bare Ru(0001), reaction [C6H5N]H* + Hf(OtBu)4 → [C6H5N]Hf(OtBu)3* + tBuOH (Hf(OtBu)4 = tetrakis(tert-butoxo)hafnium) at a full inhibitor layer of aniline (bound by aniline → C6H6N* + ½ H2; 1.9 per nm²), 1.57 nm² cell, gas at 10 Pa; transition-state theory on r2SCAN+rVV10 (remark: not checked against measurements; with estimated vibrations); log10 of the pre-exponential factor for product desorption in s⁻¹ at 250 °C 18.1